First-principles data

SiF4 over W(110) half covered by a (2×1) O adlayer in threefold hollows, coverage 0.88 per nm², intact by rev-vdW-DF2 (remark: not checked against measurements) -> adsorption energy (negative if bound) -0.26 eV
MoOCl4 adsorbed on α-cristobalite SiO2(101) with 4.9 single silanols per nm², coverage 0.61 per nm², intact by r2SCAN+rVV10 -> net Bader charge on the adsorbate -0.01 e, vacuum level shift on adsorption 0.24 eV
diamond cubic Si [Fd-3m], Pd on Si's site, net spin 1 μB at charge +1 and 0 μB at charge 0 by HISS + one-dimensional multiphonon theory with HSE06 coupling (remark: the spin is unsure; a lower electronic state was found; the carrier changes its orbital on the way; such values missed their lab check badly, and real capture can be far faster) -> direct multiphonon capture cross-section at 300 K (hole capture at charge 0) 4.7e-16 cm²
gas-phase dissociative attachment (e + InCl3(PH3) → PH3 + InCl3⁻) by CCSD(T)//ωB97X-D3(BJ) (remark: not checked against measurements) -> thermochemical threshold energy at 0 K -1.72 eV
amorphous In-Zn-O with In:Zn = 1:1, O atom (bonded to 3 In; to 3 In and 1 Zn without the defect; 2.98 Å from the defect) at an O vacancy holding one H (charge -1; as H on metal; the missing O was bonded to 2 In and 1 Zn; nearest metals In at 1.6 Å, In at 1.8 Å, Zn at 2.3 Å, In at 3.2 Å and In at 3.3 Å) by LAK on r2SCAN geometries (remark: such values missed their lab check; a learned potential made the glass; the structure isn't a minimum in HSE06; it may ionize in a larger cell; metals trap two of the electrons, and in HSE06 such forms are almost never as stable as charge +1) -> quadrupole coupling C_Q of ¹⁷O 4.29 MHz
Si-substituted Al0.75Sc0.25N in the zinc blende structure, 6.25% of cation sites, charge-balanced by empty cation sites (2.08% of cation sites), stress-free, one quasi-random Al32Sc12Si3N48 cell by r2SCAN (remark: not checked against measurements) -> lattice constant a 4.487 Å
a-WO3 surface (4.1 OH nm⁻²) representing the native oxide of tungsten, reaction O-H* + Ru(cymene)(chd) → O-Ru(chd)(cymene·H)* (Ru(cymene)(chd) = (1,3-cyclohexadiene)(p-cymene)ruthenium), 1.46 nm² cell by optB88-vdW//r2SCAN+rVV10 (remark: not checked against measurements; one patch of a glass that a learned potential made) -> reaction energy (from the separated reactants to the adsorbed products) -1.53 eV
F-terminated bixbyite In2O3(111) (3.4 F nm⁻²), reaction In(Me2amd)2* + F* + H(Me2amd)(g) → In(Me2amd)3* + HF(g) (Me2amd = N,N'-dimethylacetamidinate) at a top In atom (originally bonded to 3 O and 3 F), 1.78 nm² cell by HSE06-D3(BJ)//r2SCAN+rVV10 (remark: not checked against measurements; a state may be metastable) -> reaction energy of the ligand's uptake 1.71 eV
w-GaN:Lu with Lu at 16.7% of cation sites, (0001) film at -2% biaxial strain, one quasi-random Ga40Lu8N48 cell by r2SCAN+rVV10 -> effective coordination number of Ga 4.0, mean bond length of Ga 1.940 Å, effective coordination number of Lu 4.0, mean bond length of Lu 2.137 Å, effective coordination number of N 3.8, mean bond length of N 1.958 Å
germanium, point defect Hf(Ge), neutral, Hf relaxed off the site, like an interstitial beside a vacancy by HSE06 (partly with r2SCAN force constants) + T-matrix and Boltzmann transport (remark: the same calculation in r2SCAN missed its lab check; rough, as its electronic state depends on the k-points) -> lattice thermal conductivity at 300 K (1e17 defects/cm³) 65.7 W/(m K), lattice thermal conductivity at 300 K (1e18 defects/cm³) 60.8 W/(m K), lattice thermal conductivity at 300 K (1e19 defects/cm³) 43.3 W/(m K), lattice thermal conductivity at 300 K (1e20 defects/cm³) 17.6 W/(m K)
amorphous Si3N4 with surface densities of 4.3 NH2 and 4.3 NH per nm², reaction [C4H10O3Si]H* + HfCp(NMe2)3 → [C4H10O3Si]Hf(C5H5)(NMe2)2* + HNMe2 (HfCp(NMe2)3 = (cyclopentadienyl)tris(dimethylamido)hafnium) at a full inhibitor layer of butyltrihydroxysilane (bound by Si(nBu)(OH)3 + NH2* → SiC4H11O3* + NH3; 3.4 per nm²), 1.16 nm² cell, gas at 10 Pa by transition-state theory on optB88-vdW//r2SCAN+rVV10 (remark: not checked against measurements; an unconfirmed saddle; its edge-sharing tetrahedra may be unusually reactive; one patch of a glass that a learned potential made; the slab has a lower form; with estimated vibrations) -> Arrhenius activation energy of the reaction from the adsorbed state (250 °C) 0.78 eV, log10 of the rate constant of the reaction from the adsorbed state in s⁻¹ (250 °C) 1.5, log10 of the reverse rate constant in s⁻¹ (250 °C) 10.0, log10 of the reaction probability per collision (250 °C) -8.7
the gas-phase dissociative ionization e⁻ + RuH2(CO)2 → RuH(CO)2 + H⁺ + 2 e⁻ by ωB97M-V//ωB97X-D3(BJ) (remark: not checked against measurements) -> thermochemical threshold energy at 0 K 16.35 eV
hydrogen outdiffusion at the rhodium (111) surface, 1.8 H atoms/nm², from its most stable site 2.15 to 4.3 Å deep to that up to 2.15 Å deep by rev-vdW-DF2 -> overall barrier (without zero-point energy) 0.47 eV, zero-point correction to the barrier 0.09 eV, rate prefactor (300 °C) 6e+12 s⁻¹
polar orthorhombic ZrO2 (space group 29) with cation-site Sc at 6.25% and compensating O vacancies on 1.56% of the O sublattice, (111) film at +1% biaxial strain, one quasi-random Zr30Sc2O63 cell, uniform polarization reversal with oxygen crossing the cation planes, through Pbcm by r2SCAN (remark: not checked against measurements) -> switching barrier 150.0 meV per formula unit, energy of the reversed state relative to the start, with the dopants left in place -1.0 meV per formula unit, spontaneous polarization (half the charge switched along c) 69.1 μC/cm²
the gas-phase dissociative electron attachment e⁻ + CoF(CO)2 → CoF(CO)⁻ + CO by PBE0-D3(BJ)//ωB97X-D3(BJ) (remark: not checked against measurements) -> thermochemical threshold energy at 0 K -0.52 eV
Cu2O(100) surface bearing 5.6 bridging OH groups per nm², representing the native oxide of copper, reaction C2H3O2* + H2O → AcOH + OH* at a full inhibitor layer of acetic acid (bound by AcOH + OH* → C2H3O2* + H2O; 5.6 per nm²), 1.43 nm² cell, gas at 10 Pa by transition-state theory on rev-vdW-DF2//r2SCAN+rVV10 (remark: r2SCAN+rVV10 missed its lab check on layers' densities and losses; the reference surface relaxed to a lower form; the top comes before the co-reactant splits) -> log10 of the net rate per site in s⁻¹, ignoring competing reactions (150 °C) -6.3, log10 of the net rate per site in s⁻¹, ignoring competing reactions (250 °C) -5.1, log10 of the net rate per site in s⁻¹, ignoring competing reactions (350 °C) -4.2, log10 of the net rate per site in s⁻¹, ignoring competing reactions (450 °C) -3.6